Simulation summary

r²SCAN run on orthorhombic NbMo₂Si₆ [C222, No. 21] finished: absolute value of the nuclear quadrupole coupling constant of molybdenum = 1.47 MHz, position of the highest-frequency peak in the molybdenum NQR spectrum = 0.431 MHz